Simulation summary

We ran HSE06 on the platinum-arsenic pair (Pt_Si–As_Si) in diamond cubic Si (Fd-3m) (charge -1, spin 1, about C3v symmetry, nucleus: Si with 4 Si at 2.36 Å, 5.93 Å from the atom with the most spin, mean of 6 alike) (remark: the ground state is unsure; sensitive to the k-mesh; the isotropic part lacks core polarization) and found that its smallest-magnitude principal value of the ²⁹Si hyperfine tensor is -18.0 MHz, its ²⁹Si principal hyperfine coupling constant (intermediate in magnitude) is -18.4 MHz and its ²⁹Si A-tensor eigenvalue of greatest magnitude is -24.5 MHz.